DFT results

(010)-oriented WAlSi surface (Fdd2, orthorhombic) by the study of adsorption in HSE06+D4 (starting from r²SCAN's structures) → adsorption energy ΔE_H calculated with HSE06+D4 -0.66 eV, adsorption energy ΔE_N calculated with HSE06+D4 -1.49 eV, hydrogen adsorption energy minus nitrogen adsorption energy using HSE06 with the D4 dispersion correction 0.83 eV
(011̄2)-oriented La₄O₄TeSe surface (P3̄m1, trigonal) by r²SCAN → γ_surf 0.49 J/m2
La₆(OH)₂As₅ (R3̄m, rhombohedral) by r²SCAN+D4 → net spin moment 0.00 μ_B/atom
Sc2GeTe4 (C2/m) by HSE → computed minimum direct band gap 1.24 eV
HoAgO₂ (R3̄m, rhombohedral) by HSE (remark: 4f levels left out) → computed minimum direct band gap 4.34 eV
FeRh6B3 (Cm) by r²SCAN → V/N 11.4 Å^3/atom
GaGeSe (R3̄m, rhombohedral) by r²SCAN+rVV10 → bulk modulus 39 GPa
Mg2Pd2Ga (P4/mbm) by a learned potential, on a structure that the potential relaxed and DFT didn't → equilibrium volume V0 from ML force field relaxation only (no DFT relaxation) 16.81 Å^3/atom, MLFF formation energy E_form of the MLFF-optimised structure without DFT re-optimisation -0.614 eV per atom, MLIP energy above competing phases (MLIP-relaxed structure, no DFT relaxation) 62 meV per atom
trivanadium heptaoxide (I4/mmm, tetragonal) by r²SCAN → heat of formation -2.53 eV per atom [experimental value: V3O7 (C2/c): formation enthalpy = -2327.9 kJ/mol, or -2.4127 eV/atom (298 K)]
Cs₁₁La₁₃N₂Se₃S₂₀ (Pm, monoclinic) by r²SCAN → V/N 31.7 Å^3/atom
TaW3C4 (P-6m2), (30-31) surface by r²SCAN → γ_surf 3.53 J/m2
MgPdAl₆V₈O₃₂ (R3, rhombohedral) by r²SCAN+rVV10 → V/N 11.9 Å^3/atom
Pt₃Ag₂ (Cmcm, orthorhombic) by r²SCAN → rigidity modulus 45 GPa, elastic modulus (E) 126 GPa
disodium sulfate (P6₂22, hexagonal) by HSE → computed minimum direct band gap 6.43 eV
LuBi₂ScO₈ (C2/c, monoclinic) by r²SCAN → net spin moment 0.00 μ_B/atom
Sc₆Al₄B₉ (P3m1, trigonal) by r²SCAN → heat of formation -0.72 eV per atom
Zn2SiO4 (R-3) by r²SCAN+rVV10 → density 4.29 g cm⁻³, decomposition energy (negative if stable) -24 meV per atom, cohesion energy 5.09 eV per atom [experimental value: density = 3.9 g/cm³ (willemite)]
LiCuCdSiSe₂S₂ (C2, monoclinic) by r²SCAN+rVV10 → net spin moment 0.00 μ_B/atom
GdAgMg8Hg22Te32 (Cm) by r²SCAN+rVV10 → bulk modulus 37 GPa
NiPd₅Pt₂ (P4/mmm, tetragonal), point defect Hᵢ by r²SCAN → interstitial hydrogen binding energy 0.06 eV, relaxation volume of one H interstitial 3.7 Å^3, net spin moment change of the simulation cell after inserting one hydrogen atom -0.75 μ_B, total moment difference M_tot(host) − M_tot(host + one H atom) 0.75 μ_B
Ti₂B₃ (Cmcm, orthorhombic) by r²SCAN → rigidity modulus 236 GPa, elastic modulus (E) 534 GPa
Sc2Ga4O9 (C2/m) by r²SCAN → bulk modulus 166 GPa
Li₄HgCdSn₂S₈ (P1, triclinic) by r²SCAN+rVV10 → density 3.75 g cm⁻³, decomposition energy (negative if stable) 40 meV per atom, cohesion energy 3.40 eV per atom
(0001)-oriented UCoGeH₂ surface (P6₃/mmc, hexagonal) by GGA-PBEsol → γ_surf 1.99 J/m2